Computed values

| Compound | Theory | Minimum atom–atom distance between film and substrate [angstrom] | Interface dipole potential [eV] |
|---|---|---|---|
| Im-3m Mo(100) on Pnma Mg2SiO4(010) | r²SCAN+rVV10 | 2.12 | 1.10 |